[r2SCAN+rVV10//rev-vdW-DF2] the reaction SiH4* → SiH3* + H* on Mo(110) precovered with 5.3 Cl per nm², 1.12 nm² cell (remark: the same calculation in rev-vdW-DF2 missed its lab check on clean surfaces' barriers; the layer rearranges into a higher form than its reference, and a lower one may exist): ETS − E(separately adsorbed products) = 0.58 eV, transition-state energy relative to the gas-phase reactant = -1.95 eV